triclinic niobium trisulfide, Ge(S) center (site 4 of 6), 1 in every 24 substituted / rVV10 / substitution energy: 2.38 eV